Cu2RuWO6 (space group C2/m); r²SCAN; formation energy per atom: -1.4 eV/atom
Mo2MnB2 (space group P4/mbm), (210) surface; r2SCAN+rVV10; electron work function: 4.7 eV
tetragonal magnesium iron palladium germanide (Mg₂FePdGe₂) (space group P4/nmm); r²SCAN (remark: the magnetic order is undecided); max. atomic moment: 2.85 μ_B; Fermi-level spin polarization magnitude: 16 %
orthorhombic K₃LiGe₂Si₂ (space group Pnma); r²SCAN; formation energy per atom: -0.2 eV/atom